{"compound": "triclinic F8 Se1 Si1", "space_group": "P1", "method": "r2SCAN+rVV10", "computed VBM–CBM gap [eV]": 6.2}
{"compound": "rhombohedral Ca1 Cu1 Li3 S3", "space_group": "R3m", "method": "r²SCAN", "computed VBM–CBM gap [eV]": 2.3}
{"compound": "orthorhombic C3 I2 Sr3", "space_group": "Cmcm", "method": "HSE", "computed VBM–CBM gap [eV]": 1.6}
{"compound": "tetragonal F2 K2 O5 Sr1 Tc2", "space_group": "I4/mmm", "method": "HSE", "computed VBM–CBM gap [eV]": 2.6}